Compound; Space group; System; Theory; Remark; Result
Bi3 Na5 Sr2; I4/mmm, tetragonal; -; DFT-r2SCAN; -; enthalpy of formation -0.66 eV atom⁻¹
ordered In₀.₅Ga₀.₅S; R3m, rhombohedral; -; PBE+D3(BJ); without LO-TO splitting; maximum zone-center phonon frequency (no LO-TO splitting) 323 cm^-1
CaLa2Sc; P-3m1; -; DFT-PBE; -; "ρ 4.300 g/cm³; ⟨dNN⟩ 3.497 Å; lattice parameter a 3.654 Å; lattice parameter c 12.12 Å; mean Sc-site bond distance (CN = 12) 3.550 Å"
Hf1 S2 Se2 Sn1; -; 2D sheet, -3% uniaxial strain in its plane, at right angles to a shortest lattice vector; MACE-MPA-0 (machine-learned potential); -; "energy relative to the unstrained structure 6.406 meV per atom; uniaxial membrane stress (negative in compression) -1.690 N/m"
Mo2S3Te; Ima2; on the lattice of Sn2S3Te; DFT-PBEsol; -; total magnetic moment per atom 0.06 Bohr magnetons per atom
ordered Zr₀.₅Ti₀.₅Ge; P-6m2, hexagonal; started as P-6m2; DFT (LDA); -; enthalpy of formation -0.70 eV atom⁻¹
AgBiCr2O8; I-4; +5.4% shear strain between [100] and [001]; PET-MAD-S 1.6 (machine-learned potential); -; "energy relative to the unstrained structure 1.952 meV per atom; tangential stress 1.109 GPa"
Ag1 H1 O6 P2; R32, rhombohedral; -; DFT-PBEsol; -; "ρ 5.567 g/cm³; ⟨dNN⟩ 1.768 Å; lattice parameter a 4.745 Å; lattice parameter c 12.24 Å; mean Ag-site bond distance (CN = 3) 2.083 Å"
WMo3S6Se2; Cm; -; GLLB-SC; doubtful; electron effective mass m* 0.62 m₀
zircon-type BNbO₄; -; +4.5% shear strain between [110] and [001]; rSCAN; -; calculated Eg (direct) 2.954 eV
Al3 As1 P2; Pmm2, orthorhombic; -; DFT (LDA); -; hole effective mass mh* harmonically averaged over directions 0.410 m₀
Ga1 N3 Sc1 Y1; Pmmm, orthorhombic; -; PET-MAD-S 1.6+D3(BJ) (machine-learned potential); -; softest optical mode frequency at q = 0 (negative if unstable) -160.1 cm^-1
iron monoaluminide; Pm-3m, cubic; +1% uniaxial strain along [001]; MACE-MPA-0 (machine-learned potential); -; "energy relative to the unstrained structure 0.394 meV per atom; uniaxial normal stress (compression negative) 1.037 GPa"
As3 Cd1 Cs1 O6; R3, rhombohedral; -; r2SCAN+D3(BJ); doubtful; hole effective mass mh* harmonically averaged over directions 1.071 m₀
Co3 Fe3 Pt2; Pmmm, orthorhombic; -; vdW-DF-cx; -; total magnetic moment per atom 1.71 Bohr magnetons per atom
Ba1 Na2 S2; P-3m1, trigonal; -; DFT-PBEsol; -; θD from the mean sound velocity 290.1 K